First-principles data

As measured, bulk SeZn (F-43m) has a band gap of 2.6 eV (300 K). We ran SCAN+rVV10 on a (010) slab of SeZn in No. 59 (slab thickness = 12.3 Å) and found that its calculated smallest direct gap is 2.060 eV.
We ran r2SCAN+rVV10 on a (010) slab of BaBr2HgO2Pb in No. 8 (slab thickness = 10.3 Å) and found that its calculated smallest direct gap is 3.200 eV.
We ran HSE06 on HgS2Zr in No. 166 and found that its calculated smallest direct gap is 0.878 eV.
When AuCuF6 in P21/c is calculated with r2SCAN (remark: doubtful: the gap is so narrow that the bands may be crossed or inverted), the calculated smallest direct gap is 0.366 eV.
We ran HISS on Al4As3GaSb2 in No. 119 and found that its calculated smallest direct gap is 1.882 eV.
We ran HSE06 on a film with its surfaces parallel to the (010) planes of GaNaO2 (approximately 7 Å thick, with K on the outermost Na sites) and found that its calculated smallest direct gap is 3.995 eV.
Experiment gives bulk Al2S3 (α, P61) a band gap of 4.1 eV (300 K). When a (100) slab of Al2S3 in No. 12 (slab thickness = 22.3 Å) is calculated with GW (G0W0 from r2SCAN), the calculated smallest direct gap is 3.327 eV.
We ran HISS on Ga6P5As in P31m and found that its calculated smallest direct gap is 2.343 eV and its hole effective mass (harmonic mean over directions) is 0.266 m_e.